Relaxed structures from a DFT study of SiH3SiH2 adsorbed on Si-terminated CoSi2(111) precovered with 2.7 Me-amd per nm²

They can include metastable forms and reference structures, such as a clean host or a free molecule. Learned potentials proposed many of the starting structures, and made any amorphous part.

A slab (C16Co48H36N8Si96), relaxed in rev-vdW-DF2 with the first 72 atoms held:
204
Lattice="13.1029 0 0 -6.5515 11.3475 0 0 0 30" pbc="T T F"
Si 4.368 0 6
Si 10.919 0 6
Si 1.092 1.891 6
Si 7.643 1.891 6
Si -2.184 3.783 6
Si 4.368 3.783 6
Si 1.092 5.674 6
Si 7.643 5.674 6
Si -2.184 7.565 6
Si 4.368 7.565 6
Si -5.46 9.456 6
Si 1.092 9.456 6
Co 2.184 0 6.772
Co 8.735 0 6.772
Co -1.092 1.891 6.772
Co 5.46 1.891 6.772
Co 2.184 3.783 6.772
Co 8.735 3.783 6.772
Co -1.092 5.674 6.772
Co 5.459 5.674 6.772
Co -4.368 7.565 6.772
Co 2.184 7.565 6.772
Co -1.092 9.456 6.772
Co 5.459 9.456 6.772
Si 0 0 7.544
Si 6.551 0 7.544
Si 3.276 1.891 7.544
Si 9.827 1.891 7.544
Si 0 3.783 7.544
Si 6.551 3.783 7.544
Si -3.276 5.674 7.544
Si 3.276 5.674 7.544
Si 0 7.565 7.544
Si 6.551 7.565 7.544
Si -3.276 9.456 7.544
Si 3.276 9.456 7.544
Si 2.184 0 9.088
Si 8.735 0 9.088
Si -1.092 1.891 9.088
Si 5.46 1.891 9.088
Si 2.184 3.783 9.088
Si 8.735 3.783 9.088
Si -1.092 5.674 9.088
Si 5.459 5.674 9.088
Si -4.368 7.565 9.088
Si 2.184 7.565 9.088
Si -1.092 9.456 9.088
Si 5.459 9.456 9.088
Co 0 0 9.861
Co 6.551 0 9.861
Co 3.276 1.891 9.861
Co 9.827 1.891 9.861
Co 0 3.783 9.861
Co 6.551 3.783 9.861
Co -3.276 5.674 9.861
Co 3.276 5.674 9.861
Co 0 7.565 9.861
Co 6.551 7.565 9.861
Co -3.276 9.456 9.861
Co 3.276 9.456 9.861
Si 4.368 0 10.633
Si 10.919 0 10.633
Si 1.092 1.891 10.633
Si 7.643 1.891 10.633
Si -2.184 3.783 10.633
Si 4.368 3.783 10.633
Si 1.092 5.674 10.633
Si 7.643 5.674 10.633
Si -2.184 7.565 10.633
Si 4.368 7.565 10.633
Si -5.46 9.456 10.633
Si 1.092 9.456 10.633
Si 0.008 0.027 12.174
Si 6.567 0.017 12.185
Si 3.282 1.879 12.182
Si 9.825 1.895 12.172
Si -0.015 3.773 12.18
Si 6.539 3.801 12.187
Si -3.271 5.686 12.182
Si 3.268 5.67 12.172
Si 0.008 7.544 12.181
Si 6.571 7.544 12.175
Si 3.237 9.449 12.175
Si -3.264 9.452 12.169
Co 4.334 3.787 12.949
Co 4.371 7.562 12.903
Co -5.46 9.467 12.892
Co -2.164 11.324 12.937
Co 4.357 11.336 12.901
Co 1.115 1.908 12.98
Co 7.663 1.931 12.956
Co 10.889 3.777 12.969
Co 1.105 5.641 12.98
Co 7.665 5.662 12.993
Co -2.174 7.584 12.964
Co 1.05 9.455 12.978
Si 8.73 -0.001 13.688
Si 5.457 1.891 13.673
Si 12.007 1.879 13.66
Si -1.101 5.672 13.658
Si 5.465 5.687 13.687
Si -4.364 7.585 13.704
Si 2.187 7.56 13.662
Si 5.448 9.45 13.654
Si -4.357 11.343 13.708
Si 2.178 3.771 13.814
Si 8.739 3.808 13.824
Si -1.1 9.444 13.811
Si 7.584 9.475 15.129
Si 7.694 1.944 15.245
Si 4.328 3.818 15.236
Si 4.391 7.583 15.196
Si -2.167 11.287 15.228
Si 4.345 11.307 15.178
Si 1.107 1.89 15.3
Si 10.867 3.776 15.302
Si 1.119 5.61 15.31
Si 7.717 5.729 15.335
Si -2.155 7.595 15.306
Si 1.033 9.422 15.302
Co 11.998 1.865 15.924
Co -1.086 5.639 15.907
Co 2.189 7.551 15.928
Co 5.469 1.916 15.951
Co 5.517 5.71 15.983
Co -4.333 7.677 16
Co 5.451 9.449 15.962
Co -4.347 11.299 16.044
Co 2.16 11.315 15.994
Co 2.215 3.761 16.33
Co -1.124 9.463 16.307
Co 8.741 3.789 16.351
Si 6.58 0.088 16.542
Si 3.343 1.779 16.563
Si 9.887 1.766 16.627
Si 6.462 3.8 16.553
Si 3.362 5.782 16.61
Si 3.289 9.434 16.648
Si 6.514 11.331 16.598
Si -0.052 3.753 16.707
Si -3.238 5.761 16.738
Si 0.018 7.491 16.679
Si 6.578 7.608 16.794
Si -4.286 9.452 17.315
H 7.652 1.84 18.35
N -1.046 9.611 18.322
N 2.335 3.572 18.355
N 8.536 3.749 18.371
H 4.417 3.838 18.363
H -2.269 11.313 18.355
N 0.042 3.485 18.519
N 0.198 7.682 18.488
H 11.076 3.473 18.6
N 9.648 5.757 18.562
H 1.223 5.882 18.564
H 5.946 5.637 18.704
H -2.473 7.579 18.66
N 6.595 7.615 18.697
N -5.296 9.597 18.909
H 1.986 0.195 19.004
C -1.629 10.744 19.04
C 7.923 2.619 19.072
C 1.251 3.395 19.101
C 3.61 3.614 19.072
C 8.988 4.735 19.137
C -0.316 8.781 19.064
C 0.941 6.692 19.247
C -1.183 3.328 19.284
H 5.691 0.088 19.434
C 5.901 6.514 19.365
C -2.9 6.843 19.351
C 7.037 8.629 19.446
H 3.856 2.646 19.549
H 4.831 6.747 19.516
H 6.997 2.913 19.604
H -1.283 2.312 19.706
H 1.878 7.107 19.662
C -5.105 10.845 19.66
H 8.619 2.168 19.803
H 3.61 4.398 19.853
H -3.673 7.365 19.943
H -2.25 10.402 19.888
H -6.073 11.308 19.911
H -2.102 6.493 20.032
H -1.256 4.074 20.096
H 0.335 6.263 20.066
H 6.36 6.269 20.334
C -0.078 9.05 20.526
C 1.361 3.136 20.582
C 8.822 4.688 20.635
H -4.518 10.698 20.584
H 0.315 10.068 20.665
H 2.127 2.375 20.786
H 7.794 4.412 20.909
C 6.621 8.693 20.895
H 0.413 2.796 21.009
H 0.634 8.344 20.963
H 5.545 8.489 20.992
H 9.483 3.92 21.071
H 1.668 4.051 21.116
H 9.064 5.646 21.106
H -1.019 8.989 21.098
H 6.83 9.666 21.345
H 7.151 7.93 21.491
